Simulation summary

ωB97M-V//PBE0-D3(BJ) run on gas-phase reaction LaBr3 → LaBr2 + Br (remark: not checked against measurements) finished: DH_298 (bond dissociation enthalpy) = 454.1 kJ mol⁻¹, free energy change ΔG for the reaction at 298 K, 1 bar = 415 kJ mol⁻¹, free energy change ΔG for the reaction at 500 K, 1 bar = 386 kJ mol⁻¹, free energy change ΔG for the reaction at 700 K, 1 bar = 358 kJ mol⁻¹
HSE06 run on Zr3Rh5 [Cmcm], r2SCAN structure, axes b < c < a finished: specific Sharvin conductance, (001) plane = 0.258 ×10¹⁵ S/m², specific Sharvin conductance, (100) plane = 0.289 ×10¹⁵ S/m², specific Sharvin conductance, (010) plane = 0.275 ×10¹⁵ S/m², specific Sharvin conductance, (110) plane = 0.280 ×10¹⁵ S/m², specific Sharvin conductance, (101) plane = 0.288 ×10¹⁵ S/m², specific Sharvin conductance, (011) plane = 0.272 ×10¹⁵ S/m²
RPBE on r2SCAN+rVV10 geometries run on one Au atom on free-standing graphene with a single C vacancy under 6% biaxial tensile strain (remark: the same calculation in r2SCAN+rVV10 missed its lab check) finished: Eb at the lowest-energy site, relative to the free atom (positive = bound) = 3.05 eV, ETS − E_free atom for penetration through the sheet = -2.20 eV, ΔE at the most stable site, relative to an adatom on the defect-free sheet = -3.15 eV, energy relative to an adatom on the pristine sheet at the transition state for passing through = -2.30 eV
HSE06 ΔSCF on r2SCAN+rVV10 geometries run on amorphous SiO₂ with a surface OH density of 4.1 nm⁻², Cl atom (bonded to B; accepting an H bond from O; one of 3 alike) of intact adsorbed BCl3, areal coverage of 0.69 per square nanometer (remark: its lab check passed, but had no case like this; one small patch, and a learned potential made the glass; the surface is metastable, as it has a lower form) finished: EB(Cl 2p3/2) (adsorbate-free surface E_vac = 0, calibrated to one experimental line) = 205.14 eV
r2SCAN + T-matrix and Boltzmann transport run on α-aluminum(III) oxide [R3̄c, No. 167], nitrogen-on-oxygen substitution, defects of charge -1 at 1 × 10²⁰ cm⁻³, no scattering by free electrons or holes (remark: this method missed its lab check on dopants that give free carriers) finished: mean rate of pure mass-difference scattering of phonons by defects at 2 THz = 0.00037 ns⁻¹, mean rate of pure mass-difference scattering of phonons by defects at 3 THz = 0.0018 ns⁻¹, mean rate of pure mass-difference scattering of phonons by defects at 4 THz = 0.0058 ns⁻¹, mean rate of pure mass-difference scattering of phonons by defects at 6 THz = 0.030 ns⁻¹, mean rate of pure mass-difference scattering of phonons by defects at 8 THz = 0.075 ns⁻¹, mean rate of pure mass-difference scattering of phonons by defects at 12 THz = 2.1 ns⁻¹
TASK on r2SCAN geometries run on S-doped InP (F-43m, 7.3×10²⁰ cm⁻³, 3.7% of P sites substituted), periodically arranged neutral impurities, cell dimensions from r2SCAN+rVV10 for the undoped crystal, no spin-orbit interaction (remark: the same calculation in HSE06 missed its lab check; the band is ill-defined at some k-points; the Fermi level is uncertain; the sampled k-points may miss some valleys) finished: EF − EV = 2.544 eV, doping-induced increase in optical bandgap = 0.811 eV
r2SCAN + spin-orbit coupling run on B2 LuAu, geometry optimized at the r²SCAN level finished: mean Fermi velocity vF = 8.34 ×10⁵ m/s
ωB97M-V/SMD//B3LYP-D4 run on Si–C bond cleavage in Si(OH)₃-CH₂SiH₃ (SiC or SiCO cluster model) via acid hydrolysis with H₃O⁺ in water, 3 more waters included explicitly, 1 mol dm⁻³ etchant, proceeds dissociatively (remark: this method missed its lab check; probably too high, as the hydronium must stay beside the bond) finished: maximum Gibbs energy rise from the reactants or any minimum to a later transition state at 25 °C = 164.3 kJ mol⁻¹, log10(k_Eyring/s⁻¹) per bond at 25 °C with 1 mol/L etchant = -16.0, decimal logarithm of the second-order Eyring rate coefficient per bond in dm³ mol⁻¹ s⁻¹ at 25 °C and infinite dilution = -16.0
r2SCAN+rVV10//rev-vdW-DF2 run on the reaction CH3NC(CH3)NCH* → CH3NC(CH3)N* + CH* on Al-terminated RuAl(100) (remark: the same calculation in rev-vdW-DF2 missed its lab check) finished: transition-state energy relative to the adsorbed reactant = 1.10 eV
PBEsol ΔSCF on r2SCAN+rVV10 geometries run on bare W(110) slab, C atom (bonded to 2 H and 2 C; one of 2 alike) of intact adsorbed 3-hexyne, areal coverage of 0.88 per square nanometer (remark: its lab check passed, but had no case like this) finished: C 1s binding energy (referenced to the Fermi level, calibrated to one measured line) = 284.88 eV
HSE06 run on N DB with three Ga back bonds near the SiO₂/GaN interfaces on the polar faces, 1.0 Å deep in GaN, interface 2, N-face (0001̄) GaN/SiO₂ (remark: one site in one model; this method failed its lab check on Si and SiC) finished: energy of the 0/-1 transition level relative to the valence-band edge of GaN = 1.68 eV, CTL (0/-1) depth below the GaN CBM = 1.53 eV, thermodynamic transition level ε(0/-1) relative to the valence band maximum of amorphous SiO₂ = 2.74 eV, trap level (0/-1) below EC of a-SiO₂ = 4.73 eV
LAK on r2SCAN geometries run on amorphous InGaZnO4 of low density (5.53 g/cm³), In atom (bonded to 6 O; 3.49 Å from the defect) at an O vacancy (charge 0; the missing O was bonded to 2 In and 1 Ga; nearest metals In at 1.5 Å, Ga at 1.7 Å, In at 2.5 Å, Zn at 3.2 Å and In at 3.5 Å) (remark: such values missed their lab check, which had only other elements; a learned potential made the glass; the sign means little, as η is near 1) finished: ¹¹⁵In quadrupolar coupling constant C_Q = -112 MHz
r2SCAN + harmonic transition-state theory run on oxygen vacancy (V_O) close to the interface between amorphous Al₂O₃ and amorphous InGaZnO₄, 1.5 Å into the amorphous InGaZnO4 from interface 1, total charge +2, reaction: H in the O vacancy + H on a nearby anion → the vacancy + H2 (remark: one path at one site in one model; only H's modes are counted; no tunnelling; not checked against measurements) finished: deuterium kinetic isotope effect (kH/kD) on the forward rate constant at 125 °C = 2.2, deuterium kinetic isotope effect (kH/kD) on the forward rate constant at 400 °C = 1.7
r2SCAN run on In-Ga-O in the amorphous phase (In:Ga at. ratio 2:1), In atom (bonded to 6 O; 3.85 Å from the defect) at an O vacancy holding one H (charge -1; as H on metal; the missing O was bonded to 3 In and 1 Ga; nearest metals In at 1.7 Å, Ga at 2.2 Å, In at 2.2 Å, Ga at 2.5 Å and Ga at 3.5 Å) (remark: not checked against measurements; a learned potential made the glass; metals trap two of the electrons, and in HSE06 such forms are almost never as stable as charge +1; without the cell's charged background, about 0.2 eV higher per unit of positive charge; with the core hole its sign may differ) finished: initial-state chemical shift of the In 1s binding energy from its mean in the defect-free film = -0.13 eV, In 1s BE shift (initial state only, same atom, defective minus pristine) = -0.10 eV
HSE06 ΔSCF on r2SCAN+rVV10 geometries run on ZrO₂(1̄11) (monoclinic, hydroxylated, bridging OH at 4.5 nm⁻²), C atom (bonded to 2 H, O and C) of intact adsorbed EtOH, areal coverage of 0.75 per square nanometer (remark: its lab check passed, but had no case like this; a bond of the surface opens) finished: EB(C 1s) (adsorbate-free surface E_vac = 0, calibrated to one experimental line) = 291.30 eV
r2SCAN+rVV10 on rescaled PBEsol geometries run on Al [Fm-3m], A step (close-packed, with a square microfacet) on the (111) surface, unreconstructed, one layer high (remark: not checked against measurements; not converged with the slab's thickness or the k-mesh; not resolved from the numerical error) finished: step interaction parameter A (E_int/L = A/w² for step length L and terrace width w) = 215 meV Å
HSE06 on r2SCAN+rVV10 geometries run on unsupported 6-cation-layer (010) slab cleaved from ferroelectric o-HfO₂ (Pca21), unpassivated film, in-plane lattice biaxially strained by -3%, c is the polar axis (remark: not checked against measurements; the k-mesh can miss a band edge) finished: mean ionization potential (IP) of the top and bottom surfaces = 8.49 eV, average electron affinity (EA) of the top and bottom surfaces = 3.21 eV, calculated electronic band gap (counting any surface states) = 5.28 eV
PBEsol run on rutile TiO₂, pseudomorphic (001) layer, equibiaxial strain -0.5%, crystal symmetry P42/mnm (remark: not checked against measurements; its symmetry isn't settled) finished: ΔE_strain relative to the unstrained structure = 1.7 meV per formula unit, mean in-plane stress (positive for tension) = -1.8 GPa
HSE06 (relaxed in HSE06) run on interstitial F in amorphous In-Ga-Zn oxide (In:Ga:Zn = 2:1:2), at a site where it rests at charge -1 as a fluoride ion, with F bonded to Ga at 2.09 Å, Zn at 2.10 Å, In at 2.35 Å, Fermi level at the conduction band minimum, against ½F2 (remark: a learned potential made the glass; not checked against measurements; one site in one model; the glass itself moved as HSE06 relaxed it) finished: charged-state formation energy (q = -1) = -2.70 eV
transition-state theory on rev-vdW-DF2//r2SCAN+rVV10 run on bare Ge(001)-2×1 surface, reaction PH3(g) → PH2* + H* (dissociative adsorption; PH2 goes to the Ge atom and H to the Sn atom) at neighbouring atoms of two dimers in one row (bare Ge and bare Sn), surface cell area 2.56 nm² (remark: r2SCAN+rVV10 missed its lab check on barriers) finished: lg(r/s⁻¹) per free surface site, gas → TS, 1 Torr, 300 °C = 1.8, lg(r/s⁻¹) per free surface site, gas → TS, 1 Torr, 400 °C = 1.9, lg(r/s⁻¹) per free surface site, gas → TS, 1 Torr, 500 °C = 1.9, log10 of the rate coefficient in s⁻¹ for crossing the barrier out of the adsorbed state at 300 °C = 5.8, log10 of the rate coefficient in s⁻¹ for crossing the barrier out of the adsorbed state at 400 °C = 6.8, log10 of the rate coefficient in s⁻¹ for crossing the barrier out of the adsorbed state at 500 °C = 7.5
PBEsol run on Al substituting for Sc at the coincidence interface of Al3Sc(111) with Si-terminated 3C-SiC(111), antisite coverage of 1 per 1.16 nm², lattice matching 4:13 (surface cells), θ = 13.9°, ε(SiC) = 4.1%, 4.1% (remark: not checked against measurements; an idealized interface, with no sites tried inside the SiC) finished: energy of the solute at its most stable segregation site minus that on a substitutional site in bulk Al₃Sc = -1.21 eV
ωB97X-D3(BJ) run on gaseous PH(tBu)⁻, singlet, anion of: (tert-butyl)hydridophosphorus finished: zero-point energy = 3.508 eV
LAK on r2SCAN geometries run on amorphous oxide with a metal composition of In:Ga:Zn = 1:3:6, Zn atom (bonded to 4 O; 3.62 Å from the defect) at an O vacancy (charge +2; the missing O was bonded to 1 In and 2 Zn; nearest metals In at 2.3 Å, Zn at 2.6 Å, Zn at 2.9 Å, Zn at 2.9 Å and Zn at 3.1 Å) (remark: such values missed their lab check; a learned potential made the glass) finished: zinc-67 quadrupolar coupling C_Q = 25.9 MHz
r2SCAN+rVV10 run on a-Ta₂O₅ slab with 4.7 OH per nm² following Mo(CO)₆ → Mo(CO)₅(ads) + CO(g), reaction Mo(CO)5* + H2 → Mo(CO)5(H2) (which leaves the surface), 1.27 nm² surface unit cell (remark: one patch of a glass that a learned potential made; the slab has a lower form) finished: qB(reacting O, TS) from Bader charge analysis = -1.25 e, qB(reacting Mo, TS) from Bader charge analysis = 1.44 e